Computed values

At the HSE06 hybrid DFT level, CdCu2Sr2O2Se2 (I4/mmm, No. 139) (on the lattice of Sr2Cu2ZnO2Se2) (remark: doubtful) shows a calculated VBM–CBM gap of 0.76 eV.

According to r2SCAN meta-GGA, A15 Cr3Ge (-2% biaxial strain in the (001) plane) has a calculated VBM–CBM gap of 0.00 eV. Experiment gives unstrained Cr3Ge (A15, Pm-3n) a band gap of 0 eV (a metal, no gap).

At the HSE06 hybrid DFT level, Zr2BaNaO6 (P4/mmm, No. 123) (on the lattice of NaBaNb2O6) shows a calculated VBM–CBM gap of 0.00 eV.

According to HSE06 hybrid DFT, WBaSe4 (I41/amd, No. 141) (+1% biaxial strain in the (001) plane) has a calculated VBM–CBM gap of 1.71 eV.

At the HSE06 hybrid DFT level, SnCsH (Ama2, No. 40) (+1.5% shear strain between [010] and [100]) shows a calculated VBM–CBM gap of 1.08 eV.

At the r2SCAN+rVV10 level, Ni2Mo (Cmcm, No. 63) shows a calculated VBM–CBM gap of 0.00 eV.

At the LAK level, Au5Al (P4/mmm) shows a calculated VBM–CBM gap of 0.00 eV.

At the HSE12 level, ZrW2S5Se (Cm) shows a calculated VBM–CBM gap of 0.00 eV.